Simulation summary

Compound; Space group; Case; Functional; Remark; Result
O vacancy whose neighbors include 2 N in place of 2 O, near the interface of a-Al2O3 on a-InGaZnO4; -; d_int = 6.4 Å (in a-InGaZnO4, from interface #1); r2SCAN; "one site in one model; shallow levels aren't counted; includes a wider rearrangement of the stack"; "stable defect charge at E_F − E_V = 0, with E_V that of a-InGaZnO4 4 e; stable charge state with the Fermi level at the conduction band minimum of a-InGaZnO4 0.00 e"
CH3CCH3 on Si-terminated NiSi2(111); -; -; optB88-vdW//rev-vdW-DF2; the same calculation in rev-vdW-DF2 missed its lab check; formation energy ΔE_f with respect to gaseous CH4 and H2 2.31 eV
α-quartz silicon dioxide; P3221; substitutional sulfur on the oxygen site; DD-RSH-CAM; the carriers may be the host's own; lowest stable net charge -2 e
the aqueous cleavage of the Si-N bond of Si(NH2)3-N(SiH3)2 (a cluster model of silicon nitride) by F⁻ with NH4⁺; -; 3 further explicit waters, etchant at 1 mol/L, its parts already together, associative path; ωB97M-V/SMD//B3LYP-D4; "this method missed its lab check; probably overstates the barrier, as another protonated group would leave first; ωB97M-V's Si-N barriers are far below those from measured etch rates"; "overall free-energy barrier ΔG‡ (25 °C, largest climb from the reactants or any earlier minimum) 69.9 kJ/mol; log10(k_Eyring/s⁻¹) per bond at 25 °C with 1 mol/L pre-associated etchant 0.6"
clean W(110) surface; -; "reaction [C4H9N]H* + HfCl4 → [C4H9N]HfCl3* + HCl at a full inhibitor layer of butylamine (bound by BuNH2 → C4H10N* + ½ H2; 6.1 per nm²), 1.48 nm² periodic slab, gas held at 10 Pa"; transition-state theory on rev-vdW-DF2//r²SCAN+rVV10; "not checked against measurements; from a constrained structure, not a true saddle; the final products' energy is unknown; with estimated vibrations"; "log10 of the net rate per site in s⁻¹ at 150 °C, for this reaction in the absence of competing ones -52.2; log10 of the net rate per site in s⁻¹ at 250 °C, for this reaction in the absence of competing ones -42.4; log10 of the net rate per site in s⁻¹ at 350 °C, for this reaction in the absence of competing ones -35.7"
antipolar orthorhombic (Pbca) Hf0.5Zr0.5O2 with Ta on 6.25% of the cation sites and N on 3.12% of the anion sites; -; stress-free, one quasi-random Hf15Zr15Ta2O62N2 cell; r²SCAN+rVV10; not checked against measurements; relative energy with respect to the ferroelectric Pca2_1 phase -14.7 meV per formula unit
hydroxylated wurtzite ZnO(10-10), with 3.0 terminal OH, 3.0 bridging OH and 3.0 H2O per nm²; -; reaction O-H* + SiMe3(NMe2) → O-SiMe3* + HNMe2 (first ligand exchange), 1.34 nm² slab cell; r²SCAN+rVV10; -; d(Si-O) of the new bond, product 1.67 Å
sublimation Al2(C7H10F6NO2)2(Me)4(s) → Al2(C7H10F6NO2)2(Me)4(g) (C7H10F6NO2 has SMILES COCCNCC([O-])(C(F)(F)F)C(F)(F)F); -; P21/c molecular solid, 2 f.u. in each primitive cell, hypothetical packing borrowed from the analogous indium compound; PBE0-D4//rev-vdW-DF2; the same calculation in rev-vdW-DF2 missed its lab check on differences between like compounds; "sublimation energy at 0 K without ZPE 122.3 kJ/mol; ΔH_subl at T = 298 K 117.6 kJ/mol; D4 dispersion contribution to the static sublimation energy 131.4 kJ/mol"
As-doped 3C-SiC (F-43m) with 6.25% of the Si sites substituted (3.0×10²¹ cm⁻³); -; regularly spaced neutral dopants, constrained to the pristine r2SCAN cell, no SO coupling; TASK on r²SCAN geometries; not checked against measurements; Fermi level relative to the conduction band minimum of the undoped host at the same electron concentration with a jellium background 1.040 eV
Rh(111) with 4.0 Br per nm² on its terrace; -; etch step *RhBr + *Br → RhBr2(g) (the Rh is an adatom, and takes Br from the terrace), 0.99 nm² cell; rev-vdW-DF2//r²SCAN+rVV10; "not checked against measurements; another form of the site takes a further ligand with no barrier; its electronic state is in doubt; r2SCAN+rVV10's magnetism here may be an artefact; the open-shell product is less sure"; overall reaction energy to the desorbed products 4.09 eV
interstitial H in amorphous Ga-Zn oxide (Ga:Zn = 1:5); -; charge -1, with H bonded to Zn at 1.62 Å, Zn at 1.90 Å, and 2.52 Å from the nearest O; r2SCAN; "a learned potential made the glass; this method's wavenumbers just missed their lab check"; "frequency of the highest harmonic H mode 1597 cm⁻¹; Bader charge on H -0.41 e"
CH3CHCH2 on Al-terminated RuAl(100); -; -; rev-vdW-DF2; -; "change in zero-point energy upon adsorption -0.02 eV; net Bader charge of the adsorbate -1.45 e; work-function difference between the surface with and without the adsorbate, one adsorbate per 1.07 nm² 0.51 eV; highest harmonic wavenumber of the adsorbate 2956 cm⁻¹"
non-crystalline In-Zn oxide of metal composition In:Zn = 5:1; -; "In atom (neighbours O at 2.11, 2.14, 2.17, 2.17 and 2.30 Å; nearest metal Zn at 3.00 Å; 2.15 Å from the defect) at an O vacancy (charge +2; the missing O was bonded to 4 In; nearest metals In at 2.1 Å, In at 2.2 Å, In at 2.4 Å, In at 2.8 Å and In at 3.6 Å)"; LAK ΔSCF on r²SCAN geometries; "not checked against measurements; a learned potential made the glass; without the cell's charged background, about 0.2 eV higher per unit of positive charge"; In 3d XPS binding energy shift vs. the mean over In atoms in the defect-free film 0.54 eV
near-interface H interstitial in the m-HfO2(001)/a-SiO2 stack; -; 0.5 Å into the amorphous SiO2 from interface 1, bonded to 1 O at charge +1, bonded to 2 Hf at charge -1, Fermi level at the VBM of monoclinic HfO2, against H2 molecules; r2SCAN; "one site in one model; its depth differs with its charge; not checked against measurements"; formation energy (q = -1) 4.02 eV
cubic hafnium mononitride; Fm-3m; Zn_i migration; optB86b-vdW on r²SCAN geometries; not checked against measurements; "migration energy for three-dimensional diffusion 2.61 eV; highest saddle-point energy along the Zn diffusion path relative to bulk Zn 10.88 eV; energy of the true interstitial relative to the lowest-energy configuration, in which it occupies a host site 1.58 eV; interstitial migration energy E_m along a path that never takes a substitutional site 1.03 eV"
gas-phase reaction [NiCl2]2 → 2 NiCl2; -; -; ωB97M(2)//PBE0-D3(BJ); "not checked against measurements; a ground state's spin is unsure"; enthalpy change of dissociation at 298 K 130.5 kJ/mol
bare amorphous HfO2 surface; -; reaction HfCl4 → HfCl3* + Cl*, 1.19 nm² periodic slab, gas held at 10 Pa; transition-state theory on ωB97M-V//r²SCAN+rVV10; "r2SCAN+rVV10 missed its lab check on sticking probabilities; an unconfirmed saddle; one patch of a glass that a learned potential made; other bonds change too; the adsorbed molecule has a nearly broken bond; with estimated vibrations"; "Arrhenius activation energy E_a with the adsorbed state as initial state, T = 250 °C 0.08 eV; log k (base 10, k in s⁻¹) for the surface reaction from the adsorbed state at 250 °C 12.4; log10 of the forward rate per site in s⁻¹ at 250 °C, ignoring the reverse reaction 4.1"
melt-quenched amorphous InGaZnO4 (quench rate 270 K/ps); -; "O atom (bonded to 1 In, 1 Ga and 2 Zn; 3.36 Å from the defect) (the higher in coupling of 2 such) at an O vacancy (charge 0; the missing O was bonded to 2 In and 1 Zn; nearest metals Zn at 1.7 Å, In at 1.9 Å, In at 2.4 Å, Zn at 2.9 Å and Zn at 3.1 Å)"; HSE06 on r²SCAN geometries; "such values missed their lab check; a learned potential made the glass"; ¹⁷O quadrupolar coupling constant C_Q 5.22 MHz
Pca2₁ HfO2 with Al on 6.25% and Nb on 6.25% of the cation sites; -; fully relaxed, single Hf28Al2Nb2O64 SQS; LDA; not checked against measurements; average high-frequency dielectric constant ε_∞ 5.21
AlN(10-10) with one NH2 adsorbed at each top-layer Al site and one H at each top-layer N site; -; "C atom (in C4H10Al; bonded to 2 H, C and Al; one of 2 alike) of the adsorbed product of the step N-H* + AlEt3 → N-AlEt2* + C2H6, adsorbed at a surface density of 1.08 × 10¹⁴ per cm²"; r²SCAN on r²SCAN+rVV10 geometries; the product may have lower forms; "ground-state Bader charge of C -0.56 e; final-state partial charge on C from Bader analysis, including the charge of the core hole -1.28 e; Bader electrons gained by the adsorbate upon core-hole creation (overestimates the charge transfer) 0.14"
monolayer WS2 on a polar monolayer of α-In2Se3-type Al2Se3; -; 2×2 on √3×√3 cells, rotated by 30°, the polar layer strained to fit, the polar layer's dipole towards WS2, which lies on its fourfold side; HSE06-D3(BJ) on r²SCAN+rVV10 geometries; not checked against measurements; electrostatic potential difference (top vacuum minus bottom vacuum) 1.973 V
organosilicate glass (SiCOH) with CH2 as a quarter of its bridges (modelled as Si32C16O48H32); -; reaction Si-O + H2O → Si-OH + H-O of one molecule with one Si-O bond, at one 1.64 Å bond picked as typical, with the attacked Si bonded to 2 O and 2 C, and the leaving O to 2 Si at an angle of 131° to the bond, at the transition state; r²SCAN+rVV10; "the glass is a bond-switching model; the highest of 2 saddles"; "internuclear distance r between the attacked silicon and the leaving oxygen 2.24 Å; r(Si_attacked–O_molecule) 1.73 Å; separation between the incoming molecule's O and the transferred H 2.22 Å; d(O_leaving–H_transferred) 0.97 Å"
Ni(100) + 16.7 H/nm² (adsorbed on the bare surface); -; lateral cell area of 0.96 nm²; r²SCAN+rVV10; from a provisional projection; "initial-state average ICOHP of the back bonds to Ni left unbroken, for surface Ni that gains 4 added H neighbors -1.15 eV; post-modification mean ICOHP of surviving Ni-Ni back bonds at surface Ni bonded to 4 added H -0.77 eV"
gas-phase dissociative ionization e⁻ + 4-ClC6H4NH2 → C6H4Cl⁺ (SMILES Clc1cc[c]cc1) + NH2 + 2 e⁻; -; parent molecule: 4-chloroaniline; PBE0-D3(BJ)//ωB97X-D3(BJ); -; 0 K thermochemical threshold energy 12.96 eV